Calculated properties

AgAuS2 (P-1), Cu_Ag defect, 1 of 9 replaced by DFT-r2SCAN → ΔE_sub 0.1 eV
ZrSnSe4, Ga_Sn defect in a sheet, 25% Ga substitution by rSCAN → electronic density of states near the Fermi level (within about 0.4 eV) 0.369 states/eV per atom
Sc4Te4Se (C2/m), (110) surface, 7.5-Å-thick slab by DFT-HSE06 → workfunction 3.7 eV
PdGaO2 (R-3m), (11-20) surface, 8.8-Å-thick slab by vdW-DF3-opt2 → electronic density of states near the Fermi level (within about 0.2 eV) 0.285 states/eV per atom
SrMgPd2 (R-3m) by HSE03 → electronic density of states near the Fermi level (within about 0.2 eV) 0.353 states/eV per atom, Fermi-surface average of vF 7.372 10⁵ m/s
TiS (P-6m2), Al substituting for Ti, 1 in 18 by PET-OMat-S (machine-learned potential) → ΔE_sub 2.6 eV
MgAc2O4 (I4/mmm), (100) surface, 9.8 Å film by DFT-PBEsol → CBM depth below vacuum 1.7 eV
TaTi5O12 (C2/m), neutral V_Ti defect (site 3 of 3), 36 atoms per supercell by DFT-r2SCAN → mean outward relaxation of the nearest neighbours around the defect 0.157 angstrom, maximum atomic displacement in the host lattice 0.194 angstrom
ordered Cd0.5Hg0.5S0.25Te0.75 (R3m), (11-20) surface, 9.0-Å-thick slab by DFT-r2SCAN → specific surface energy 0.2 J m⁻²
Ba3RhC3N3 (P63/m), (0001) surface, 5.7-Å-thick slab by optPBE-vdW → workfunction 2.2 eV
CuFeCoSn2 (Pmma) by vdW-DF2 → net magnetization 0.3 μB per atom
Ni7Zn3 (C2/m), Al_Ni defect (site 2 of 4), 7.14% Al substitution by optB88-vdW → electronic density of states near the Fermi level (within about 0.4 eV) 0.990 states/eV per atom, net spin magnetization integrated over the cell 0.030 Bohr magnetons, maximum local spin moment 0.004 Bohr magnetons
Rh2ZnIn2 (P4/mbm) by DFT-PBEsol → electronic density of states near the Fermi level (within about 0.4 eV) 0.415 states/eV per atom
ZrNi4Ga (F-43m), neutral Zr vacancy, 24-atom cell by DFT-PBEsol → electronic density of states near the Fermi level (within about 0.4 eV) 0.802 states/eV per atom
ordered Cs0.2K0.8H (C2/m), (110) surface, 11.5-Å-thick slab by DFT-HSE06 → specific surface energy 0.3 J m⁻²
CoAg (P-3m1) by TM → electronic density of states near the Fermi level (within about 0.4 eV) 0.739 states/eV per atom, spin polarisation near the Fermi level -59.64 %, maximum local spin moment 1.802 Bohr magnetons
La3Pt2In3 (P-62m), Gd_La defect, 1 of 9 replaced by DFT-HSE06 → ΔE_sub 0.1 eV
In5GaP6 (Cm), neutral V_P defect (site 4 of 6), 36-atom simulation cell, with respect to the elemental phases by r²SCAN+D3(BJ) → formation energy E_f 3.1 eV
TaV2 Laves phase (Fd-3m), Sb_V defect, 1 of 16 replaced by DFT-PBEsol → ΔE_sub -0.6 eV
Zr6Cu2PN (C2/m) by DFT-HSE06 → calculated electronic band gap 0.0 eV
Ti2MoGe2 (P4/mbm), (100) surface, 13.2-Å-thick slab by HSE12 (remark: doubtful: it includes the strain energy of another functional's geometry) → specific surface energy 2.6 J m⁻²
ZrAlNb2C3 (Cm) by DFT-PBEsol → bulk modulus B 195 GPa
YPd2ZnGa2 (P-3m1), (11-20) surface, 8.5-Å-thick slab by rev-vdW-DF2 → workfunction 4.3 eV
MgCd2SSe2 (Cmc21), (010) surface, 7.3-Å-thick slab by DFT-HSE06 → IP 6.5 eV